First-principles data

La2AuGa10 (space group No. 139) / r2SCAN / λ_dip (reflectance) 560 nm / reflectivity at the dip wavelength 61 %